Computed values

| Formula | Space group | Theory | Result |
|---|---|---|---|
| Ag2 Hg1 S2 Sn1 Te2 | C2 | r²SCAN+rVV10 | mean Ag Bader volume 23.1 Å^3; mean Hg Bader volume 27.4 Å^3; mean Sn Bader volume 22.5 Å^3; mean Te Bader volume 37.8 Å^3; mean S Bader volume 27.0 Å^3 |
| Sr3SF3 | R-3 | r2SCAN | m* of holes parallel to the (001) plane 3.6 m0; m$_h$* (∥ c) 6.5 m0 |
| Cr2 Pd6 Pt1 | Fmmm | r2SCAN | density of states at the Fermi level 1.06 per eV per atom |
| F12 Fr4 Hg3 Rb1 | Im$\bar{3}$m | r2SCAN | mean net atomic charge of Fr from Bader analysis 0.94 e; mean net atomic charge of Rb from Bader analysis 0.90 e; mean net atomic charge of Hg from Bader analysis 1.38 e; mean net atomic charge of F from Bader analysis -0.74 e |
| Ga5 Mg1 Rh6 | Immm | r2SCAN | ε$_2$^inter(0.5 eV) 21; ε$_2$^inter(0.75 eV) 16; ε$_2$^inter(1 eV) 21; ε$_2$^inter(1.25 eV) 22; ε$_2$^inter(1.5 eV) 20; ε$_2$^inter(2 eV) 16 |
| LiAgSb2Se4 | P2/m | r2SCAN | electron m* (∥ b) 0.14 m0; electron m* (∥ c) 0.15 m0; m$_e$* (⊥ bc) 0.40 m0 |
| Ga1 Mg1 Ru2 Sc4 | R$\bar{3}$m | r2SCAN | unscreened Drude plasma energy 2.96 eV; minimum unscreened plasma energy over polarizations 2.79 eV; ħω of the lowest plasmon 14.29 eV; solar absorptivity of the opaque material 47 %; luminous transmittance T$_{lum}$ for a 10 nm thin film 22 %; spectral width of the hyperbolic regime 0.00 eV |
| chalcopyrite magnesium germanium arsenide | - | r²SCAN shifted to the HSE06 gap | calculated blueshift of the absorption onset from the bandgap 0.19 eV; direct absorption onset at α = 10 μm⁻¹ 2.31 eV; α$_{dir}$(589 nm) 4.4 per μm; theoretical maximum power conversion efficiency of a 0.5 μm thick solar cell from direct absorption 26.5 % |
| Al11 Ca1 Rh1 | C2/m | r2SCAN | electric field gradient V$_{zz}$ at Ca -0.58 ×10²¹ V/m²; (V$_{xx}$ − V$_{yy}$)/V$_{zz}$ at the Ca site 0.09; magnitude of the Ca quadrupole coupling constant 0.574 MHz; highest-frequency Ca NQR line 0.123 MHz |
| Al1 F5 Zn1 | C2/c | r2SCAN | calculated lowest direct bandgap 6.27 eV |
| B1 Cr1 Mn1 | C2/m | r2SCAN | shear modulus μ 173 GPa; elastic modulus (E) 390 GPa; Poisson's ratio ν 0.13; mass density 6.88 g cm⁻³; B 174 GPa; universal anisotropy 0.19 |
| Bi14 Br16 Pd1 | P$\bar{1}$ | r²SCAN+rVV10 shifted to the HSE06 gap | calculated blueshift of the absorption onset from the bandgap 0.12 eV; direct absorption onset at α = 10 μm⁻¹ 2.10 eV; α$_{dir}$(589 nm) 10 per μm; theoretical maximum power conversion efficiency of a 0.5 μm thick solar cell from direct absorption 27.9 % |
| Al1 Hf1 V1 | Amm2 | r2SCAN | mean net atomic charge of Hf from Bader analysis 1.00 e; mean net atomic charge of V from Bader analysis -0.33 e; mean net atomic charge of Al from Bader analysis -0.67 e |
| Al2 Au3 Zn2 | C2/m | r2SCAN | ε$_2$^inter(0.5 eV) 42; ε$_2$^inter(0.75 eV) 48; ε$_2$^inter(1 eV) 35; ε$_2$^inter(1.25 eV) 25; ε$_2$^inter(1.5 eV) 20; ε$_2$^inter(2 eV) 17 |
| Mg1 Po2 Rb2 | Ibam | HSE06 | calculated band gap 2.21 eV |
| Cu2 Mg1 Pd6 | P4$_2$/mnm | r2SCAN | unscreened Drude plasma energy 4.55 eV; −Re(ε)/Im(ε) at a wavelength of 633 nm 0.61; solar absorptivity of the opaque material 32 %; luminous transmittance T$_{lum}$ for a 10 nm thin film 27 %; spectral width of the hyperbolic regime 0.00 eV; average interband contribution to Im(ε) in the 800–2500 nm range 45 |